DFT results

With HSE06 (relaxed in HSE06), we obtain for an O-O dimer formed by self-trapped holes (peroxide, defect charge +2) in a-InGaZnO4 at a reduced mass density of 4.75 g/cm³ (on atoms within a few Å of an O site at the VBM, initially bonded to Zn (1.92 Å), Zn (1.94 Å) and In (2.12 Å)) (remark: a learned potential made the glass; not checked against measurements, and a related check on crystals missed; one site in one model; includes a lasting rearrangement of the glass) a transition level below conduction band (+2/0) of 1.82 eV, a transition level below conduction band (+2/+1) of 1.60 eV, a transition level above valence band (+2/0) of 0.81 eV and a transition level above valence band (+2/+1) of 1.03 eV.